* TaNbN (P3m1, #156), point defect W_Ta, 1 out of 9: PET-OMat-S (machine-learned potential) substitution energy E_sub 1.35 eV
* SnCuO2 (P4mm): rVV10 Fermi velocity averaged over the Fermi surface 3.732 10⁵ m/s
* Ge3Si11 (Imm2, #44), point defect B_Si (site 4 of 11), B doping level: 9.09%: PBEsol (remark: doubtful) M_tot per cell 0.183 Bohr magnetons, maximum local spin moment 0.026 Bohr magnetons
* Zn5S3Se2 (R3m, #160): PET-MAD-S 1.6 (machine-learned potential) ΔE_f -0.95 eV/atom
* CdI2-type HfS2, nanosheet, layer count 4: r²SCAN+D3(BJ) CBM depth below vacuum 5.13 eV
* KF (110) (Fm-3m, #225), 16.9 Å slab: r²SCAN+rVV10 (remark: doubtful: it includes the strain energy of another functional's geometry) surface energy 0.55 J/m2
* PbRu3O8 (C2/m), Bi substituting for Ru (site 2 of 2), 1 in 6: PBEsol a 9.356 Å, b-axis length 6.508 Å, c-axis lattice parameter 4.700 Å, mean distance between the dopant and its 6 nearest neighbours 2.170 Å, atomic volume change ΔΩ/Ω_0 5.517 %
* AlB3N2P2 (Cm, #8): PET-OMAD-S+D3(BJ) (machine-learned potential) atomic volume 11.8 Å³ per atom